Calculated properties

Q: What does PBE give for AgGaTe2 [I-42d]?
A: The formation energy from the elements is -0.3 eV atom⁻¹.
In experiments on it, the formation enthalpy is -140.2 kJ/mol.